Within r2SCAN on HSE06 geometries, the complex formed by a substitutional As atom and the C self-interstitial (As_C–C_i) in diamond (carbon) (charge 0, spin 1/2, about Cs symmetry, nucleus: C with 4 C at 1.50 to 1.56 Å, 2.17 Å from the atom with the most spin, mean of 2 alike) (remark: its atoms moved far from the named sites; in a test radical the isotropic part was over 25% off the all-electron value) is found to have an isotropic ¹³C hyperfine coupling constant of 46.1 MHz and a ¹³C anisotropic hyperfine parameter b (A∥ = a + 2b) of 3.99 MHz.
B on C's site next to Ga on Si's site in 4H-SiC [P63mc] (4H polytype, charge -1, spin 1/2, on the hexagonal site of Si and the quasi-cubic site of C, about Cs symmetry, nucleus: C with 4 Si at 1.87 to 1.90 Å, 2.99 Å from the atom with the most spin, mean of 2 alike) was studied in r2SCAN on HSE06 geometries (remark: in a test radical the isotropic part was over 25% off the all-electron value), where its isotropic ¹³C hyperfine coupling constant equals 19.5 MHz and its ¹³C anisotropic hyperfine parameter b (A∥ = a + 2b) equals 5.82 MHz.